Calculated properties

## Ga4InPAs4 [Imm2, #44]
DFT (r2SCAN) results
unit-cell parameter a: 4.033 Å
cell length b: 4.033 Å
c lattice constant: 28.64 Å
density: 5.165 g cm⁻³
average nearest-neighbor distance ⟨dNN⟩: 2.454 Å
smallest interatomic separation: 2.404 Å